PBEsol gives AgGaOTe (R3m) a density ρ of 7.116 g/cm3, a mean NN distance of 2.520 angstrom, a unit-cell edge length a of 3.125 angstrom, a c-axis length of 26.58 angstrom and an average distance from the Te site to its 6 nearest neighbors of 3.112 angstrom.
As measured, BeTe (zincblende, F-43m) has a density of 5.09 g/cm³ (calculated density). PBEsol gives wurtzite BeTe (P6_3mc) a density ρ of 5.136 g/cm3, a mean NN distance of 2.427 angstrom, a unit-cell edge length a of 3.953 angstrom, a c-axis length of 6.527 angstrom and an average distance from the Be site to its 4 nearest neighbors of 2.430 angstrom.
Measurements on BaTiO3 (tetragonal, P4mm) find a density of 6.06 g/cm³ (single crystal, 299 K). PBEsol predicts that BaTiO3 (P6_3/mmc) has a density ρ of 5.393 g/cm3, a mean NN distance of 2.144 angstrom, a unit-cell edge length a of 5.740 angstrom, a c-axis length of 5.033 angstrom and an average distance from the Ti site to its 6 nearest neighbors of 1.962 angstrom.
PBEsol gives GeVN2F2 (Pm) a density ρ of 4.530 g/cm3, a mean NN distance of 1.911 angstrom, a unit-cell edge length a of 4.748 angstrom, a b lattice parameter of 2.894 angstrom, a c-axis length of 5.099 angstrom and a β angle of the conventional unit cell of 97.28 °.
r²SCAN gives ordered Sn0.25Si0.75O2 (P2/m) a density ρ of 5.200 g/cm3, a mean NN distance of 1.806 angstrom, a unit-cell edge length a of 4.302 angstrom, a b lattice parameter of 2.809 angstrom, a c-axis length of 8.747 angstrom and a β angle of the conventional unit cell of 90.33 °.
PBE predicts that GeHf2O6 (C2) has a density ρ of 4.591 g/cm3, a mean NN distance of 1.841 angstrom, a unit-cell edge length a of 9.878 angstrom, a b lattice parameter of 6.028 angstrom, a c-axis length of 6.390 angstrom and a β angle of the conventional unit cell of 92.20 °.
PBE gives PtAuSn2 (P-3m1) a density ρ of 11.77 g/cm3, a mean NN distance of 2.784 angstrom, a unit-cell edge length a of 4.293 angstrom, a c-axis length of 5.567 angstrom and an average distance from the Au site to its 8 nearest neighbors of 2.874 angstrom.
r²SCAN predicts that In3AlN2As2 (Cmm2) has a density ρ of 5.773 g/cm3, a mean NN distance of 2.185 angstrom, a unit-cell edge length a of 7.498 angstrom, a b lattice parameter of 7.796 angstrom, a c-axis length of 5.406 angstrom and an average distance from the As site to its 4 nearest neighbors of 2.528 angstrom.
PBEsol gives SrSnO2S (P4/mmm) a density ρ of 5.281 g/cm3, a mean NN distance of 2.318 angstrom, a unit-cell edge length a of 4.112 angstrom, a c-axis length of 5.030 angstrom and an average distance from the Sr site to its 12 nearest neighbors of 3.135 angstrom.
Experimentally, MgAu (Pm-3m) has a = 3.266 Å (CsCl type (B2)). PBEsol predicts that B2 MgAu (Pm-3m) has a density ρ of 10.60 g/cm3, a mean NN distance of 2.824 angstrom, a unit-cell edge length a of 3.261 angstrom and an average distance from the Au site to its 8 nearest neighbors of 2.824 angstrom.
PBE+D3(BJ) predicts that WZrSSe3 (P3m1) has a density ρ of 7.086 g/cm3, a mean NN distance of 2.572 angstrom, a unit-cell edge length a of 3.420 angstrom, a c-axis length of 12.59 angstrom and an average distance from the Zr site to its 6 nearest neighbors of 2.648 angstrom.
PBEsol gives Rh2CuAl2 (P3m1) a density ρ of 7.279 g/cm3, a mean NN distance of 2.463 angstrom, a unit-cell edge length a of 4.098 angstrom, a c-axis length of 5.072 angstrom and an average distance from the Rh site to its 11 nearest neighbors of 2.620 angstrom.
PBE gives Cr2Mn2C (P4/mmm) a density ρ of 7.132 g/cm3, a mean NN distance of 2.023 angstrom, a unit-cell edge length a of 3.722 angstrom, a c-axis length of 3.797 angstrom and an average distance from the Mn site to its 2 nearest neighbors of 1.861 angstrom.
PBEsol predicts that V6FeAu (Pm-3) has a density ρ of 8.930 g/cm3, a mean NN distance of 2.339 angstrom, a unit-cell edge length a of 4.700 angstrom and an average distance from the Au site to its 12 nearest neighbors of 2.652 angstrom.
As measured, unstrained KNbO3 (cubic perovskite, Pm-3m) has a density of 4.634 g/cm³ (calculated from crystal structure). PBE gives cubic KNbO3 (-1.5% isotropic strain within the (110) plane) a density ρ of 4.677 g/cm3, a mean NN distance of 2.157 angstrom, a d_min(Nb–first shell) of 1.982 angstrom, a first-shell Nb bond distance (max.) of 2.008 angstrom and a lattice strain perpendicular to the (110) planes of 0.994 %.
PBEsol predicts that Cs4SnTeS3 (Imm2) (Cm atomic arrangement with 33% mixed pairs) has a density ρ of 4.032 g/cm3, a mean NN distance of 2.937 angstrom, a unit-cell edge length a of 9.857 angstrom, a b lattice parameter of 10.26 angstrom and a c-axis length of 14.24 angstrom.
PBE gives Ga2AlPSb2 (Imm2) a density ρ of 4.565 g/cm3, a mean NN distance of 2.559 angstrom, a unit-cell edge length a of 4.223 angstrom, a b lattice parameter of 4.237 angstrom, a c-axis length of 17.93 angstrom and an average distance from the P site to its 4 nearest neighbors of 2.474 angstrom.
PBEsol gives CoAg (P4mm) a density ρ of 10.17 g/cm3, a mean NN distance of 2.568 angstrom, a unit-cell edge length a of 2.688 angstrom, a c-axis length of 11.30 angstrom and an average distance from the Ag site to its 12 nearest neighbors of 2.749 angstrom.
rev-vdW-DF2 gives Ta2Te (P4/nmm) a density ρ of 12.54 g/cm3, a mean NN distance of 2.884 angstrom, a unit-cell edge length a of 3.449 angstrom, a c-axis length of 10.89 angstrom and an average distance from the Ta site to its 14 nearest neighbors of 3.127 angstrom.
In the lab, AgTaO3 (perovskite type) shows a density of 9.244 g/cm³ (X-ray cell volume). PBE gives AgTaO3 (C2/c) a density ρ of 6.482 g/cm3, a mean NN distance of 1.936 angstrom, a unit-cell edge length a of 10.93 angstrom, a b lattice parameter of 10.93 angstrom, a c-axis length of 6.614 angstrom and a β angle of the conventional unit cell of 119.2 °.
As measured, unstrained IrSi (Pnma) has a density of 13.1 g/cm³. PBEsol predicts that IrSi (P2_13) ([001] axis strained uniaxially by +1%) has a density ρ of 13.79 g/cm3, a mean NN distance of 2.461 angstrom, a d_min(Si–first shell) of 2.461 angstrom, a first-shell Si bond distance (max.) of 2.956 angstrom and a strain averaged over the two transverse directions of -0.341 %.
PBEsol gives Co3PtSi8 (C2/m) a density ρ of 6.237 g/cm3, a mean NN distance of 2.300 angstrom, a unit-cell edge length a of 12.66 angstrom, a b lattice parameter of 3.794 angstrom, a c-axis length of 6.690 angstrom and a β angle of the conventional unit cell of 98.61 °.
In experiments on LaH3O3 (hexagonal, P63/m), the density is 4453 kg/m³, or 4.453 g/cm³. PBEsol predicts that LaH3O3 (P63) has a density ρ of 4.633 g/cm3, a mean NN distance of 1.199 angstrom, a unit-cell edge length a of 6.436 angstrom, a c-axis length of 3.796 angstrom and an average distance from the La site to its 12 nearest neighbors of 2.599 angstrom.
As measured, FeSi (P213) has a density of 6.18 g/cm³. PBE predicts that FeSi (C2/m) has a density ρ of 5.708 g/cm3, a mean NN distance of 2.348 angstrom, a unit-cell edge length a of 11.21 angstrom, a b lattice parameter of 3.768 angstrom, a c-axis length of 4.768 angstrom and a β angle of the conventional unit cell of 104.0 °.